DFT results

compound; case; theory; remark; result
isolated system of one neutral beryllium atom and one neutral yttrium atom; pair energy minus the sum of the isolated-atom energies, lowest state found; scalar-relativistic PBE0; not checked against measurements; "interaction energy (0.35 Å apart) 979.0 eV; interaction energy (0.4 Å apart) 700.6 eV; interaction energy (0.45 Å apart) 510.6 eV; interaction energy (0.5 Å apart) 380.0 eV; interaction energy (0.6 Å apart) 224.2 eV; interaction energy (0.7 Å apart) 141.4 eV"
isolated system of one neutral potassium atom and one neutral scandium atom; pair energy minus the sum of the isolated-atom energies, lowest state found; scalar-relativistic Hartree-Fock; not checked against measurements; "interaction energy (0.5 Å apart) 885.3 eV; interaction energy (0.6 Å apart) 538.5 eV; interaction energy (0.7 Å apart) 340.0 eV; interaction energy (0.8 Å apart) 212.0 eV; interaction energy (0.9 Å apart) 137.2 eV; interaction energy (1 Å apart) 94.81 eV"
isolated system of one neutral nickel atom and one neutral hafnium atom; pair energy minus the sum of the isolated-atom energies, lowest state found; scalar-relativistic r2SCAN; not checked against measurements; "interaction energy (0.3 Å apart) 10958.2 eV; interaction energy (0.35 Å apart) 7227.6 eV; interaction energy (0.4 Å apart) 4859.4 eV; interaction energy (0.45 Å apart) 3372.6 eV; interaction energy (0.5 Å apart) 2407.5 eV; interaction energy (0.6 Å apart) 1287.1 eV"
isolated system of one neutral helium atom and one neutral lithium atom; pair energy minus the sum of the isolated-atom energies, lowest state found; scalar-relativistic r2SCAN; not checked against measurements; "interaction energy (0.05 Å apart) 1367.5 eV; interaction energy (0.07 Å apart) 891.7 eV; interaction energy (0.1 Å apart) 548.9 eV; interaction energy (0.125 Å apart) 398.2 eV; interaction energy (0.15 Å apart) 303.6 eV; interaction energy (0.2 Å apart) 195.6 eV"
isolated system of one neutral rubidium atom and one neutral molybdenum atom; pair energy minus the sum of the isolated-atom energies, lowest state found; scalar-relativistic r2SCAN; not checked against measurements; "interaction energy (0.3 Å apart) 9621.5 eV; interaction energy (0.4 Å apart) 4533.7 eV; interaction energy (0.45 Å apart) 3279.2 eV; interaction energy (0.5 Å apart) 2340.1 eV; interaction energy (0.6 Å apart) 1278.4 eV; interaction energy (0.7 Å apart) 764.5 eV"
isolated Ne⁰–Ne⁰ atom pair; pair energy minus the sum of the isolated-atom energies, lowest state found; scalar-relativistic CCSD(T); the same calculation in r2SCAN missed its lab check on noble gases' repulsion below 80 eV; "interaction energy (0.1 Å apart) 7647.9 eV; interaction energy (0.125 Å apart) 5366.2 eV; interaction energy (0.15 Å apart) 3960.3 eV; interaction energy (0.2 Å apart) 2396.2 eV; interaction energy (0.25 Å apart) 1570.8 eV; interaction energy (0.3 Å apart) 1062.1 eV"
isolated system of one neutral aluminum atom and one neutral xenon atom; pair energy minus the sum of the isolated-atom energies, lowest state found; scalar-relativistic Hartree-Fock; not checked against measurements; "interaction energy (0.25 Å apart) 7490.0 eV; interaction energy (0.3 Å apart) 5002.1 eV; interaction energy (0.35 Å apart) 3466.8 eV; interaction energy (0.4 Å apart) 2449.6 eV; interaction energy (0.45 Å apart) 1778.8 eV; interaction energy (0.5 Å apart) 1330.7 eV"
an isolated pair of neutral F and Pt atoms; lowest electronic state found, relative to the separate atoms; scalar-relativistic CCSD(T); not checked against measurements; "interaction energy (0.6 Å apart) 566.9 eV; interaction energy (0.7 Å apart) 318.6 eV"
isolated system of one neutral fluorine atom and one neutral zinc atom; pair energy minus the sum of the isolated-atom energies, lowest state found; scalar-relativistic CCSD(T); not checked against measurements; "interaction energy (0.15 Å apart) 9160.2 eV; interaction energy (0.2 Å apart) 5203.2 eV; interaction energy (0.25 Å apart) 3277.1 eV; interaction energy (0.3 Å apart) 2213.9 eV; interaction energy (0.35 Å apart) 1492.9 eV; interaction energy (0.4 Å apart) 1023.2 eV"
isolated system of one neutral bromine atom and one neutral antimony atom; pair energy minus the sum of the isolated-atom energies, lowest state found; scalar-relativistic LDA; not checked against measurements; "interaction energy (0.3 Å apart) 10540.0 eV; interaction energy (0.35 Å apart) 7170.4 eV; interaction energy (0.4 Å apart) 5039.9 eV; interaction energy (0.45 Å apart) 3548.3 eV; interaction energy (0.5 Å apart) 2575.6 eV; interaction energy (0.6 Å apart) 1466.4 eV"
isolated system of one neutral bromine atom and one neutral niobium atom; pair energy minus the sum of the isolated-atom energies, lowest state found; scalar-relativistic PBE0; not checked against measurements; "interaction energy (0.7 Å apart) 687.6 eV; interaction energy (0.8 Å apart) 428.1 eV; interaction energy (0.9 Å apart) 276.5 eV; interaction energy (1 Å apart) 180.7 eV; interaction energy (1.1 Å apart) 119.0 eV; interaction energy (1.2 Å apart) 78.77 eV"
isolated system of one neutral sodium atom and one neutral lead atom; pair energy minus the sum of the isolated-atom energies, lowest state found; scalar-relativistic LDA; not checked against measurements; "interaction energy (0.6 Å apart) 764.0 eV; interaction energy (0.7 Å apart) 454.3 eV; interaction energy (0.8 Å apart) 284.4 eV"